Computed values

Task: estimate the MACE-MPA-0 (machine-learned potential) result for CaBa4S5 (R-3m, no. 166).
Answer: V/N 31.6 A^3/atom

Task: estimate the DFT-r2SCAN result for AuMoZr2 (P4/mmm, no. 123).
Answer: lowest optical phonon frequency at Γ (imaginary shown as negative) 101.3 cm^-1

Task: estimate the MACE-MPA-0 (machine-learned potential) result for FeNb5 (P4/mmm, no. 123).
Answer: lowest optical phonon frequency at Γ (imaginary shown as negative) 65.55 cm^-1

Task: estimate the vdW-DF2 result for HfZrMoRh (P4mm).
Answer: N(E) within ~0.2 eV of E_F 0.864 states/eV per atom and average Fermi velocity 3.235 10⁵ m/s

Q: What does DFT-PBEsol give for Ru5Ni (P4/mmm)?
A: The N(E) within ~0.2 eV of E_F is 1.237 states/eV per atom, the Hill-averaged shear modulus G_H is 176.2 GPa, the E_VRH is 445.7 GPa, the c11 is 589.4 GPa, the c12 is 130.3 GPa and the c13 is 241.2 GPa.

Q: What does DFT-PBEsol give for AlAuHf (F-43m, no. 216)?
A: The theoretical E_g is 0.62 eV.

Task: estimate the optB88-vdW result for Zr3S3Se2Te (P3m1, no. 156).
Answer: N(E) within ~0.2 eV of E_F 0.202 states/eV per atom

Q: What does r2SCAN+D3(BJ) give for InGaSe2I2 (Cm) (+0.75% biaxial strain in the (010) plane) (remark: without LO-TO splitting)?
A: The top zone-centre optical mode is 262 cm^-1.

Q: What does DFT-r2SCAN give for SbNO (P3_2, no. 145)?
A: The lowest optical phonon frequency at Γ (imaginary shown as negative) is 111.2 cm^-1, the relative permittivity ε_r (electronic contribution, averaged over directions) is 4.614 and the isotropically averaged refractive index n(λ → ∞) is 2.148.

Q: What does PET-OMAD-S (machine-learned potential) give for AlZnSc2 (P4/mmm, no. 123) (biaxial ε_∥ = +2%, (110) plane) (remark: without LO-TO splitting)?
A: The top zone-centre optical mode is 268 cm^-1.

In experiments on FeRh2Sb (phase not stated), the saturation moment per atom is 0.7 μB (77 K, in 7 kOe).
Task: estimate the HISS result for tetragonal Heusler FeRh2Sb.
Answer: net spin moment 0.92 μB/atom

Task: estimate the r2SCAN-L result for Al3NiIrRu (P4mm, no. 99).
Answer: N(E) within ~0.2 eV of E_F 0.269 states/eV per atom

Measurements on CoB (Pnma) find a band gap of 0 eV (a metal, no gap).
Q: What does DFT-r2SCAN give for cobalt monoboride (CoB) (P6_3/mmc, no. 194)?
A: The theoretical E_g is 0.00 eV.

Task: estimate the DFT-r2SCAN result for Ga3AlBP5 (Imm2).
Answer: E_f -0.41 eV per atom

Q: What does DFT-PBEsol give for Cd2SrRbKS4 (Cm, no. 8) (remark: doubtful)?
A: The reciprocal of the direction-averaged inverse hole effective mass is 1.013 m_e.

Q: What does rSCAN give for Rb2HCl (P4/mmm)?
A: The theoretical E_g is 3.62 eV.

Q: What does r2SCAN+D3(BJ) give for InSiTe2S (C2, no. 5) (under 0.5 GPa)?
A: The V/N is 27.8 A^3/atom.

Task: estimate the SOGGA11 result for Nb4C2PS (P-6m2, no. 187).
Answer: V/N 13.6 A^3/atom

Task: estimate the DFT-HSE06 result for Mg2Zn4Se4TeS (Cm, no. 8).
Answer: V/N 24.6 A^3/atom

Task: estimate the PBEsol+DMFT result for Ti2SiMoC4 (P3m1, no. 156).
Answer: theoretical E_g 0.00 eV

Task: estimate the r2SCAN-L result for MgSnNi2 (Fm-3m).
Answer: E_f -0.24 eV per atom

Task: estimate the DFT-r2SCAN result for Ta2Li2SeS3 (P3m1, no. 156) (under uniaxial strain of +0.75% in the [1-100] direction).
Answer: length of lattice vector a 3.401 Å, lattice constant c 13.09 Å, density 7.011 g/cm³, mean nearest-neighbour (NN) spacing 2.521 Å, shortest Se–X distance (X in the first shell) 2.592 Å and maximum first-shell bond length around selenium 2.664 Å

Q: What does SCAN+rVV10 give for ZnCd4STe4 (R3m, no. 160) (biaxial ε_∥ = -0.5%, (11-20) plane)?
A: The theoretical smallest valence-to-conduction band gap at the same k-point is 0.575 eV.

Task: estimate the DFT (LDA) result for NiCdLa4O4 (Cmmm, no. 65).
Answer: V/N 20.3 A^3/atom